Task: estimate the LAK on r²SCAN geometries result for an O atom (bonded to 4 In at 2.11 to 2.22 Å) in amorphous indium-gallium oxide (2:1 In:Ga) (quenched sample no. 5, free of defects) (remark: such values missed their lab check; a learned potential made the glass).
Answer: quadrupole coupling C_Q of ¹⁷O -1.23 MHz